Computed values

trigonal IrRhAl2 (P3m1)
functional: r2SCAN
formation energy: -0.37 eV per atom

hexagonal W2CSi (P-6m2)
functional: PBE
formation energy: 0.00 eV per atom

rhombohedral HfNbC2 (R-3m)
functional: SevenNet-0 (machine-learned potential)
formation energy: -0.80 eV per atom

orthorhombic Mg4H3F5 (Imm2)
functional: PBEsol
formation energy: -2.29 eV per atom

rhombohedral WTiC (R3m)
functional: r2SCAN
formation energy: -0.44 eV per atom

Cu3Au-type HfRh3
functional: PBEsol
formation energy: -0.73 eV per atom

rhombohedral Hf2CN (R3m)
functional: SevenNet-0 (machine-learned potential)
formation energy: -1.09 eV per atom

tetragonal Tl2InGaSe4 (I-42m)
functional: PBEsol
formation energy: -0.51 eV per atom

cubic AgNi2Sn (Fm-3m)
functional: PBEsol
formation energy: -0.10 eV per atom

Nb2CSn MAX phase
functional: MACE-MPA-0 (machine-learned potential)
formation energy: -0.48 eV per atom

tetragonal MgAl2GeN4 (I-4)
functional: vdW-DF-cx
formation energy: -1.21 eV per atom

Ti2CAl MAX phase (P6_3/mmc)
functional: PBE
formation energy: -0.74 eV per atom

trigonal WSiN2 (P3m1)
functional: PBEsol
formation energy: -0.71 eV per atom

orthorhombic TaTiAl6 (Cmmm)
functional: LDA
formation energy: -0.38 eV per atom

trigonal HfMoN (P3m1)
functional: PBEsol
formation energy: -0.89 eV per atom

chalcopyrite silver indium ditelluride
functional: LDA
formation energy: -0.21 eV per atom
measured: formation enthalpy -123 kJ/mol